one added water molecule (whole or as two hydroxyls) in amorphous In-Zn oxide (In:Zn = 5:1) by HSE06 (remark: a learned potential made the glass; not checked against measurements, and a related check on crystals missed) -> standard deviation over sites beside voids of the energy as two hydroxyls less that as the whole molecule 0.38 eV
absorbed moisture (a single H2O, molecular or as two -OH groups) in amorphous indium-gallium-zinc oxide with a metal atom ratio of 3:1:2 by HISS (remark: a learned potential made the glass; not checked against measurements, and a related check on crystals missed) -> standard deviation over sites beside voids of the energy as two hydroxyls less that as the whole molecule 0.55 eV
one added water molecule (whole or as two hydroxyls) in amorphous In-Ga oxide (In:Ga = 3:1) by DD-PBE0 (remark: a learned potential made the glass; not checked against measurements, and a related check on crystals missed) -> standard deviation over sites beside voids of the energy as two hydroxyls less that as the whole molecule 0.48 eV
absorbed moisture (a single H2O, molecular or as two -OH groups) in amorphous indium-gallium-zinc oxide with a metal atom ratio of 3:2:1 by r2SCAN (remark: a learned potential made the glass; not checked against measurements, and a related check on crystals missed) -> standard deviation over sites beside voids of the energy as two hydroxyls less that as the whole molecule 0.34 eV
one added water molecule (whole or as two hydroxyls) in amorphous Ga-Zn oxide (Ga:Zn = 1:5) by DD-PBE0 (remark: a learned potential made the glass; not checked against measurements, and a related check on crystals missed) -> standard deviation over sites beside voids of the energy as two hydroxyls less that as the whole molecule 0.53 eV
incorporated water (one molecule, as H2O or two hydroxyls) in InGaZnO4 glass cooled at 270 K ps⁻¹ by HISS (remark: a learned potential made the glass; not checked against measurements, and a related check on crystals missed) -> standard deviation over sites beside voids of the energy as two hydroxyls less that as the whole molecule 0.51 eV